Calculations on Zr3NiAu2Zn3 (P-62m) with r2SCAN meta-GGA yield a shear modulus of 39.6 GPa, a Young's modulus of 108 GPa, a Poisson ratio of 0.37, a density of 9.82 g/cm³, a hydrostatic bulk modulus of 138 GPa and a universal anisotropy index of 3.2.

With r²SCAN shifted to the HSE06 gap, we obtain for SrO2 (#136) a refractive index at 589 nm (across c) of 1.74 and a refractive index at 589 nm (along c) of 1.67.

With r2SCAN meta-GGA, we obtain for Ti6CoIn2 (#189) a field gradient Vzz (Co) of 9.83 ×10²¹ V/m², a field gradient's asymmetry (Co) of 0.03, a quadrupole coupling size (Co) of 99.8 MHz, a highest NQR line (Co) of 21.4 MHz, a field gradient Vzz (In) of 15.8 ×10²¹ V/m² and a field gradient's asymmetry (In) of 0.02.

Calculations on Ac3NpO7 (#63) with r2SCAN meta-GGA yield a magnetic moment of 0.18 μB per atom.